crystal & symmetry & theory & magnetisation μ0M [T] & spin polarisation P(EF) [%] \\
\hline
Ce2ONSe & P3m1 & DFT-r2SCAN & 0.12 & 100 \\
KUS2 & R-3m & r²SCAN+rVV10 & 0.33 & 100 \\